First-principles data

Q: What does PET-OMat-S+D3(BJ) (machine-learned potential) give for CsInP2S6 (Imm2)?
A: The average volume per atom is 26.6 Å3/atom.

Task: estimate the PBE result for TiTa (Cmmm) (remark: doubtful: it includes the strain energy of another functional's geometry).
Answer: relative energy vs. the P3m1 polymorph -85.36 meV atom⁻¹